Calculated properties

scheelite-type ScVO<sub>4</sub> (I4<sub>1</sub>/a), interstitial Ti atom
functional: the study of a defect (r2SCAN, against HSE06's band edges)
E<sub>f</sub>(defect) at E<sub>F</sub> = (E<sub>V</sub> + E<sub>C</sub>)/2 for the most favorable chemical potentials: 1.29 eV
interstitial formation energy at mid-gap (elemental reference): -4.26 eV

Sr<sub>3</sub>Sc<sub>2</sub>O<sub>6</sub> (I4/mmm)
functional: r²SCAN
computed VBM–CBM gap: 3.03 eV